Calculated properties

| crystal | symmetry | system | functional | remark | result |
|---|---|---|---|---|---|
| CuSr2Si | R3m, no. 160 | - | r2SCAN meta-GGA | - | resistivity ρ at 300 K 39 μΩ-cm |
| Li2CsAs | Pmmn, no. 59 | - | HSE06 hybrid DFT | - | theoretical band gap 1.5 eV |
| Cu4PdHf | F-43m, no. 216 | - | HSE06 hybrid DFT | - | average DOS within approximately ±0.2 eV of the Fermi level 0.364 states/eV per atom |
| BiNa2AgBr6 | R3, no. 146 | - | r²SCAN+D3(BJ)-ATM | - | conduction-band effective mass 0.80 m_e |
| Zn3CdMg2Te6 | P3m1, no. 156 | - | r2SCAN meta-GGA | - | lowest optical phonon frequency at Γ (imaginary shown as negative) 21.86 1/cm; mean electronic dielectric constant ε∞ 6.719; static refractive index n(0) averaged over directions 2.592 |
| BaCd4La | F-43m | - | PET-OMat-S (machine-learned potential) | - | cell volume per atom 29 Å^3/atom |
| ordered Mg0.25Cd0.5Zn0.25O | R3m, no. 160 | shear strain of +3.6% between the [0001] and [11-20] directions | mBJ | - | theoretical band gap 1.7 eV |
| Cd4BeSSe4 | Imm2, no. 44 | - | DFT (PBEsol) | doubtful | εs 11 |
| CrLi8 | I4/mmm | on the lattice of CrAu8 | AM05 | - | net magnetization 0.6 μB per atom |
| ZnMg2O3 | P3m1, no. 156 | - | N12-SX | - | theoretical min. direct gap 3.898 eV |
| InAlAsP | P-4m2 | - | PET-MAD-S 1.6 (machine-learned potential) | - | heat of formation -0.5 eV per atom |
| magnesium telluride (MgTe) | R-3m, no. 166 | -2% uniaxial deformation along [11-20] | r²SCAN+D3(BJ) | - | energy relative to the unstrained structure 1.536 meV atom⁻¹; applied uniaxial stress (σ > 0 for tension) -0.753 GPa |
| copper(III) fluoride (CuF3) | C2/m, no. 12 | (001)-plane biaxial strain: -2.4%, cell clamped out of plane | revM06 | - | maximum atom-resolved spin moment 1.254 Bohr magnetons |
| Zn2MgS3 | P31m, no. 157 | - | PET-OMAD-S+D3(BJ) (machine-learned potential) | - | lattice thermal conductivity (κxx + κyy + κzz)/3 at room temperature 12.35 W m-1 K-1; phonon thermal conductivity κph in the plane normal to c at room temperature 12.58 W m-1 K-1; lattice thermal conductivity κL along c at room temperature 11.90 W m-1 K-1; average lattice thermal conductivity of the isotopically pure crystal at room temperature 12.79 W m-1 K-1 |
| Pt5GeSi3 | Amm2, no. 38 | - | DFT (PBEsol) | - | cell volume per atom 15 Å^3/atom |
| ordered In0.5Ga0.5Se0.5S0.5 | Pm, no. 6 | - | HLE16 | - | reciprocal of the direction-averaged inverse hole effective mass 1.066 m_e |
| AlB3N4 | P-43m, no. 215 | +3% uniaxial deformation along [111] | DFT (PBEsol) | - | energy relative to the unstrained structure 12.17 meV atom⁻¹; applied uniaxial stress (σ > 0 for tension) 18.44 GPa |
| PNO | Cc, no. 9 | biaxial ε∥ = +1%, (001) plane | HSE06 hybrid DFT | - | cell volume per atom 13 Å^3/atom |
| AuAg2Rb3Cl6 | C2/m, no. 12 | - | DFT-LDA | - | conduction-band effective mass 0.61 m_e |
| GaZn2SrSi | I4mm, no. 107 | +1.6% uniaxial deformation along [100] | optB86b-vdW | - | average DOS within approximately ±0.2 eV of the Fermi level 0.258 states/eV per atom |
| AuPd2V | P4/mmm, no. 123 | -1.5% uniaxial deformation along [100] | r2SCAN meta-GGA | without LO-TO splitting | ω_max(Γ) 280 1/cm |
| In6GaP2As5 | R3m, no. 160 | - | PET-OMat-S (machine-learned potential) | - | G_VRH 27.89 GPa; Hill Young's modulus EH 71.05 GPa; C11 93.70 GPa; C12 33.62 GPa; C13 28.13 GPa; C33 104.0 GPa |
| Ti4ZnCoN2 | Amm2 | - | HISS | - | theoretical band gap 0.0 eV |
| AlTi4SiN2 | P-6m2, no. 187 | - | DFT (PBEsol) | - | heat of formation -1.3 eV per atom |